First-principles data

The reaction O-H* + Hf(NMe2)4 → O-Hf(NMe2)3* + HNMe2 (Hf(NMe2)4 = tetrakis(dimethylamido)hafnium) at a full inhibitor layer of 1,2,4-triazole (bound by triazole + OH* → C2H2N3* + H2O; 4.2 per nm²), less one molecule per cell, on amorphous HfO2 with 6.7 OH per nm² (1.19 nm² cell, gas at 10 Pa) was studied in transition-state theory on optB88-vdW//r²SCAN+rVV10 (remark: not checked against measurements; from a constrained structure, not a true saddle; one patch of a glass that a learned potential made; the top may be a constrained point on the way into the layer; with estimated vibrations), where its log10 of the net rate per site in s⁻¹, ignoring competing reactions (150 °C) equals -0.4, its log10 of the net rate per site in s⁻¹, ignoring competing reactions (250 °C) equals -1.8 and its log10 of the net rate per site in s⁻¹, ignoring competing reactions (350 °C) equals -2.8.
A surface Ti atom (bonded to 5 N, and to Br of the adsorbate; 0.1 Å below the adsorbate-free surface's top heavy atom; one of 4 alike) beside intact adsorbed HfBr4 on bare TiN(100) (coverage 0.86 per nm²) was studied in RPBE ΔSCF on r²SCAN+rVV10 geometries (remark: its lab check passed, but had no case like this; its calibration, in a metal, may not carry over), where its core-level Ti 2p3/2 binding energy (from the Fermi level, calibrated to one measured line) equals 454.77 eV.
Within RPBE//rev-vdW-DF2, the decomposition of surface-bound C2H2 to 2 surface-bound CH fragments on aluminum/scandium-terminated Al3Sc(111) (remark: not checked against measurements) is found to have a reaction energy (each species adsorbed separately) of 0.64 eV.
An ordered alloy with gallium at a site fraction x = 1/16 on the carbon sublattice of C [Fd-3m, #227] (F-43m C15Ga cell, zero net charge, (111)[11-2] shear deformation with all other strains free to relax) was studied in r2SCAN, where its volume change (at 1.4% shear strain) equals 0.0 %, its volume change (at 3.5% shear strain) equals 0.0 %, its volume change (at 7% shear strain) equals 0.1 %, its volume change (at 10.5% shear strain) equals 0.2 %, its volume change (at 14% shear strain) equals 0.4 % and its volume change (at 17.5% shear strain) equals 0.6 %.
the Mo/Mo via interface, bcc (110) on both sides, with 21.4 O atoms/nm² at the interface (bottom-to-top order, close-packed directions parallel) was studied in r2SCAN (remark: this method missed its lab check; an idealized interface; the parted faces rebuild; a lower structure may exist), where its work of separation (at the weakest cut) equals 1.58 J/m².
A carbon–silicon divacancy (V_C–V_Si) in 4H-SiC [P6_3mc, #186] (4H polytype, charge 0, spin 1, on the hexagonal site of Si and the quasi-cubic site of C, about Cs symmetry, nucleus: Si with 4 C at 1.83 to 1.91 Å, 1.83 Å from the atom with the most spin, mean of 2 alike, the highest in isotropic coupling's size of 3 such) was studied in HSE06 (remark: the ground state is unsure; the isotropic part lacks core polarization), where its principal ²⁹Si hyperfine value (smallest in size) equals 11.8 MHz, its principal ²⁹Si hyperfine value (middle in size) equals 12.6 MHz and its principal ²⁹Si hyperfine value (largest in size) equals 13.0 MHz.
Au on Si's site in beta-Si3N4 [P63/m] (charge -3, Au relaxed off the site, no free-carrier scattering, 1e20 defects/cm³, averaged over directions) was studied in HSE06 (partly with r²SCAN force constants) + T-matrix and Boltzmann transport (remark: the same calculation in r2SCAN missed its lab check on dopants that give free carriers; the defect's scattering is probably a little low; this method makes the pure crystal's conductivity far too high), where its added thermal resistivity at 300 K equals 18 m K/kW.
Within ωB97M-V//ωB97X-D3(BJ), the gas-phase ligand exchange GeCl4 + SiH(CH3)3 → GeHCl3 + SiCl(CH3)3 (remark: not checked against measurements) is found to have an activation enthalpy at 298 K (from separated reactants, singlet path) of 141.6 kJ/mol.